Computed values

amorphous phosphosilicate with a 1:8 phosphorus-to-silicon atom ratio (represented by Si₃₂P₄O₇₄), reaction P-O + HBr → P-Br + H-O of one molecule with one P-O bond, activated complex for one scissile bond (1.6 Å, chosen for a low TS), attacked P center bound to 4 O, leaving-group O to 2 P at 133° to the scissile bond by r2SCAN+rVV10 (remark: the glass is a bond-switching model; other bonds change too; the highest of 2 saddles; a higher saddle may lie on the way) => Bader effective charge of the P being attacked 3.23 e, partial charge (Bader) on the leaving O -1.49 e, Bader charge q of the Br from the incoming molecule -0.24 e, Bader charge of the transferred hydrogen 0.69 e